Calculated properties

C1 Ir1 Y1 (#131) by r²SCAN → g(EF) 0.39 per eV per atom
As2 Bi1 Zr5 (#140) by r²SCAN → g(EF) 0.49 per eV per atom
Au3In2Ge (Cmc21) by r²SCAN → g(EF) 0.37 per eV per atom
Ir3 Ni1 Rh3 (#176) by r²SCAN → g(EF) 1.28 per eV per atom
Cm₃Os₂O₁₀ (#2) by r²SCAN → g(EF) 0.065 per eV per atom
Ge3 In1 Ni4 Sr2 (#115) by r²SCAN → g(EF) 0.64 per eV per atom
B1 Bi2 Ti4 (#87) by r²SCAN → g(EF) 0.54 per eV per atom
Ga2 Ti1 Zr3 (#65) by r²SCAN → g(EF) 0.63 per eV per atom
As4 La8 S1 Se3 (#166) by r²SCAN+rVV10 → g(EF) 0.40 per eV per atom
As1 La3 Sb2 (#71) by r²SCAN+rVV10 → g(EF) 0.067 per eV per atom
Co3 Fe1 La2 (#63) by r²SCAN → g(EF) 0.66 per eV per atom
C2 Ti2 V1 (#12) by r²SCAN → g(EF) 0.37 per eV per atom
NaAuP (C2/m) by r²SCAN → g(EF) 0.052 per eV per atom
Ba4 Ir1 Se1 (#12) by r²SCAN+rVV10 → g(EF) 0.51 per eV per atom
Rh3Tl2S2 (R-3m) by r²SCAN → g(EF) 0.58 per eV per atom
Ag3 Au12 Mn1 (#123) by r²SCAN → g(EF) 0.27 per eV per atom
Pd4 Sr1 Y1 (#216) by r²SCAN → g(EF) 0.57 per eV per atom
Cu2 S3 Sc1 (#12) by r²SCAN → g(EF) 0.58 per eV per atom
LaCu7Zn5 (Imm2) by r²SCAN → g(EF) 0.38 per eV per atom
B2 MnZn (#221) by r²SCAN → g(EF) 0.38 per eV per atom
Ge1 Ni5 Sc6 (#65) by r²SCAN → g(EF) 0.68 per eV per atom
Ac4 Bi2 N2 S1 (#12) by r²SCAN+rVV10 → g(EF) 0.16 per eV per atom
La3YRu2 (C2/m) by r²SCAN → g(EF) 0.64 per eV per atom
Ag1 Au4 Sr2 Zn3 (#115) by r²SCAN → g(EF) 0.43 per eV per atom
MgAg2Al (P4/mmm) by r²SCAN → g(EF) 0.20 per eV per atom
CaAg4In6 (I-42m) by r²SCAN → g(EF) 0.35 per eV per atom
Bi1 In1 S2 (#166) by r²SCAN+rVV10 → g(EF) 0.13 per eV per atom
Co1 Mn2 Pt8 (#12) by r²SCAN → g(EF) 0.72 per eV per atom
Fe2 V5 (#12) by r²SCAN → g(EF) 0.70 per eV per atom
Pd5 Pt5 Zr2 (#12) by r²SCAN → g(EF) 0.58 per eV per atom
Mo2MnSnN (P4/mmm) by r²SCAN → g(EF) 0.53 per eV per atom
Fe1 La8 Pd2 (#12) by r²SCAN → g(EF) 0.90 per eV per atom